We ran SCAN on Sn2ZrTiO6 (P4mm) (remark: doubtful: it includes the strain energy of another functional's geometry) and found that its formation energy from the elements is -2.60 eV per atom.

We ran rev-vdW-DF2 on Td-TaIrTe4 (remark: doubtful: it includes the strain energy of another functional's geometry) and found that its formation energy from the elements is -0.25 eV per atom.